Calculated properties

Cs$_{2}$Rb$_{2}$AuI$_{2}$Br (Cmmm, no. 65) | r²SCAN | V/N 50.5 Å³ per atom